## Pb3SnSeTe3 (P4/mmm), (001)-plane biaxial strain: +1%
GAM results
volume per atom: 37 Å³ per atom

## KCa2InI6 (R3)
DD-r²SCANH results
calculated direct band gap: 4.938 eV